Simulation summary

Task: estimate the r²SCAN+rVV10 result for the etch step *GaF + *NH + HF(g) + HF(g) → *GaF-F + *NH-H + HF(g) (HF splitting its H-F bond over GaF and NH, with a second HF as the proton's relay) on GaN(10-10) with each surface Ga terminated by one F and each surface N by one H (0.99 nm² cell) (remark: the saddle covers only a later part of the step).
Answer: Ga-F distance at the transition state (a bond that the reaction forms) 1.94 Å, F-H distance at the transition state (a bond that the reaction forms) 1.15 Å, N-H distance at the transition state (a bond that the reaction forms) 1.24 Å, transition-state F-H bond length, shorter of the two bonds broken 1.14 angstrom, F-H bond length at the saddle point, longer of two broken bonds 1.22 angstrom and lower bound on the wavenumber of the unstable (imaginary) mode at the TS 790 cm-1